r2SCAN on HSE06 geometries gives substitutional chlorine on the oxygen site next to fluorine at an interstitial site in baddeleyite (zirconia) (charge +1, spin 1/2, on the O site with 3 Zr at a mean 2.09 Å, about C1 symmetry, nucleus: Zr with 7 O at 2.06 to 2.26 Å, 2.26 Å from the atom with the most spin) (remark: this charge is never the stable one; the isotropic part lacks core polarization; in a test radical the isotropic part was over 25% off the all-electron value) a ⁹¹Zr dipolar hyperfine term T (A∥ = a_iso + 2T) of 0.41 MHz.

PBEsol on HSE06 geometries predicts that substitutional tungsten on the hafnium site next to an oxygen vacancy in HfZrO4 (HZO) (Pc) (polar orthorhombic phase, Hf and Zr in alternate (001) planes, charge +1, spin 1/2, on the O site with 2 Hf and 2 Zr at a mean 2.19 Å, about C1 symmetry, nucleus: Zr with 6 O at 2.06 to 2.23 Å, 3.41 Å from the atom with the most spin) (remark: hardly checked against measurements for such a metal; the isotropic part lacks core polarization) has a ⁹¹Zr dipolar hyperfine term T (A∥ = a_iso + 2T) of 0.83 MHz.